Crystal & Case & Method & Remark & Result \\
\hline
Al(N(CH$_3$)$_2$)2Cl adsorbed on Al-terminated D0₂₃-ZrAl$_3$(110) & - & detailed balance with unit sticking on r²SCAN+rVV10//rev-vdW-DF2 & the same calculation in rev-vdW-DF2 missed its lab check on binding energies & log10(k$_{des}$/s⁻¹) at 200 °C -13.3; log10(k$_{des}$/s⁻¹) at 300 °C -7.5; log10(k$_{des}$/s⁻¹) at 400 °C -3.5 \\
Al(CH3CH(CH2)CH3)2(acac) adsorbed on Al/Cu-terminated η2-CuAl(001) (axes b < c < a) & acac: acetylacetonate & detailed balance with unit sticking on optB88-vdW//rev-vdW-DF2 & the same calculation in rev-vdW-DF2 missed its lab check on binding energies & log10(k$_{des}$/s⁻¹) at 200 °C -8.1; log10(k$_{des}$/s⁻¹) at 300 °C -3.0; log10(k$_{des}$/s⁻¹) at 400 °C 0.5 \\
SiH$_2$Br$_2$/ZrSi$_2$(021) (c < a < b setting, Si-terminated) & - & detailed balance with unit sticking on r²SCAN+rVV10//rev-vdW-DF2 & the same calculation in rev-vdW-DF2 missed its lab check on binding energies & log10(k$_{des}$/s⁻¹) at 200 °C 11.7; log10(k$_{des}$/s⁻¹) at 300 °C 12.5; log10(k$_{des}$/s⁻¹) at 400 °C 13.0 \\
PF3 adsorbed on Al-terminated NiAl(100) & - & detailed balance with unit sticking on optB88-vdW//rev-vdW-DF2 & the same calculation in rev-vdW-DF2 missed its lab check on binding energies & log10(k$_{des}$/s⁻¹) at 200 °C -9.0; log10(k$_{des}$/s⁻¹) at 300 °C -4.6; log10(k$_{des}$/s⁻¹) at 400 °C -1.6 \\
cyclo[CH(SiI3)CHCHCHCH] adsorbed on Co/Si-terminated CoSi2(110) & - & detailed balance with unit sticking on r²SCAN+rVV10//rev-vdW-DF2 & the same calculation in rev-vdW-DF2 missed its lab check on binding energies & log10(k$_{des}$/s⁻¹) at 200 °C -0.4; log10(k$_{des}$/s⁻¹) at 300 °C 3.2; log10(k$_{des}$/s⁻¹) at 400 °C 5.8 \\
Al(C$_2$H$_5$)I$_2$ adsorbed on Al/Cu-terminated θ-CuAl$_2$ (101) slab & - & detailed balance with unit sticking on RPBE//rev-vdW-DF2 & the same calculation in rev-vdW-DF2 missed its lab check on binding energies; some starts fell apart, so it may be short-lived & log10(k$_{des}$/s⁻¹) at 200 °C 10.0; log10(k$_{des}$/s⁻¹) at 300 °C 11.2; log10(k$_{des}$/s⁻¹) at 400 °C 12.1 \\
NO(ads) on Ni$_2$Al$_3$(10$\bar{1}$1) with Al termination & - & detailed balance with unit sticking on RPBE//rev-vdW-DF2 & the same calculation in rev-vdW-DF2 missed its lab check on binding energies & log10(k$_{des}$/s⁻¹) at 200 °C -17.4; log10(k$_{des}$/s⁻¹) at 300 °C -11.4; log10(k$_{des}$/s⁻¹) at 400 °C -7.2 \\
AlH(N(CH$_3$)$_2$)2/RuAl(110) (Al/Ru-terminated) & - & detailed balance with unit sticking on RPBE//rev-vdW-DF2 & the same calculation in rev-vdW-DF2 missed its lab check on binding energies & log10(k$_{des}$/s⁻¹) at 200 °C 0.6; log10(k$_{des}$/s⁻¹) at 300 °C 3.9; log10(k$_{des}$/s⁻¹) at 400 °C 6.2 \\
Ni(PF$_3$)$_4$(ads) on the mixed Ni–Si termination of NiSi(010) (unit cell edges b < a < c) & - & detailed balance with unit sticking on optB88-vdW//rev-vdW-DF2 & the same calculation in rev-vdW-DF2 missed its lab check on binding energies; the surface itself rearranges & log10(k$_{des}$/s⁻¹) at 200 °C 11.5; log10(k$_{des}$/s⁻¹) at 300 °C 12.4; log10(k$_{des}$/s⁻¹) at 400 °C 13.0 \\
SiHF$_3$ adsorbed on the Rh(100) surface & - & detailed balance with unit sticking on r²SCAN+rVV10//rev-vdW-DF2 & the same calculation in rev-vdW-DF2 missed its lab check on binding energies; some starts fell apart, so it may be short-lived & log10(k$_{des}$/s⁻¹) at 200 °C 12.0; log10(k$_{des}$/s⁻¹) at 300 °C 12.4; log10(k$_{des}$/s⁻¹) at 400 °C 12.7 \\
MoBr$_4$(ads) on Mo$_5$Si$_3$(110) with Si termination & - & detailed balance with unit sticking on r²SCAN+rVV10//rev-vdW-DF2 & the same calculation in rev-vdW-DF2 missed its lab check on binding energies; some starts fell apart, so it may be short-lived & log10(k$_{des}$/s⁻¹) at 200 °C -13.2; log10(k$_{des}$/s⁻¹) at 300 °C -7.8; log10(k$_{des}$/s⁻¹) at 400 °C -4.0 \\
Al(N(CH$_3$)$_2$)2(N,N'-dimethylacetamidinate) adsorbed on RhAl(110) with mixed Al–Rh termination & Me-amd: N,N'-dimethylacetamidinate & detailed balance with unit sticking on rev-vdW-DF2 & this method missed its lab check on binding energies & log10(k$_{des}$/s⁻¹) at 300 °C 1.1 \\
CH3I adsorbed on Pt(111) & - & detailed balance with unit sticking on RPBE//rev-vdW-DF2 & the same calculation in rev-vdW-DF2 missed its lab check on binding energies & log10(k$_{des}$/s⁻¹) at 200 °C 13.3; log10(k$_{des}$/s⁻¹) at 300 °C 13.6; log10(k$_{des}$/s⁻¹) at 400 °C 13.7 \\
NO* on TiSi$_2$(131) (C54 phase, Si/Ti termination, cell with a < b < c) & - & detailed balance with unit sticking on RPBE//rev-vdW-DF2 & the same calculation in rev-vdW-DF2 missed its lab check on binding energies & log10(k$_{des}$/s⁻¹) at 200 °C -13.5; log10(k$_{des}$/s⁻¹) at 300 °C -8.1; log10(k$_{des}$/s⁻¹) at 400 °C -4.4 \\
Mo((CH3)3CN)2(N(CH3)2)2 adsorbed on Si-terminated Mo3Si(110) & - & detailed balance with unit sticking on rev-vdW-DF2 & this method missed its lab check on binding energies & log10(k$_{des}$/s⁻¹) at 200 °C -9.7; log10(k$_{des}$/s⁻¹) at 300 °C -3.8; log10(k$_{des}$/s⁻¹) at 400 °C 0.3 \\
EtCpH* on Ir(100) & EtCpH: 1-ethylcyclopentadiene & detailed balance with unit sticking on rev-vdW-DF2 & this method missed its lab check on binding energies & log10(k$_{des}$/s⁻¹) at 200 °C -13.9; log10(k$_{des}$/s⁻¹) at 300 °C -8.1; log10(k$_{des}$/s⁻¹) at 400 °C -4.1 \\
chd adsorbed on Si/Ti-terminated Ti5Si3(0001) & chd: 1,3-cyclohexadiene & detailed balance with unit sticking on rev-vdW-DF2 & this method missed its lab check on binding energies; the program warned about an electronic state & log10(k$_{des}$/s⁻¹) at 200 °C -8.3; log10(k$_{des}$/s⁻¹) at 300 °C -3.6; log10(k$_{des}$/s⁻¹) at 400 °C -0.3 \\
Al(Me-amd)I2* on mixed Al/Sc-terminated Al$_3$Sc(111) & Me-amd: N,N'-dimethylacetamidinate & detailed balance with unit sticking on rev-vdW-DF2 & this method missed its lab check on binding energies; an adsorbate has partly split; some starts fell apart, so it may be short-lived & log10(k$_{des}$/s⁻¹) at 200 °C -2.2; log10(k$_{des}$/s⁻¹) at 300 °C 1.5 \\
Al(Me-amd)I2* on mixed Al/Ir-terminated IrAl(110) & Me-amd: N,N'-dimethylacetamidinate & detailed balance with unit sticking on r²SCAN+rVV10//rev-vdW-DF2 & the same calculation in rev-vdW-DF2 missed its lab check on binding energies; an adsorbate has partly split; some starts fell apart, so it may be short-lived & log10(k$_{des}$/s⁻¹) at 400 °C -0.4 \\